Simulation summary

r²SCAN predicts that Co13Fe4La2 (R3m, No. 160) has a magnetisation μ0M of 1.47 T and a degree of spin polarisation at the Fermi energy of -63 %.
r²SCAN gives TaCoRhGa (F-43m) a magnetisation μ0M of 0.41 T and a degree of spin polarisation at the Fermi energy of 100 %.
r²SCAN gives Pt3Ni12Fe (P4/mmm, No. 123) a magnetisation μ0M of 0.85 T and a degree of spin polarisation at the Fermi energy of -70 %.
r²SCAN+U predicts that Mn6MgSiO12 (I41/acd, No. 142) has a magnetisation μ0M of 1.35 T.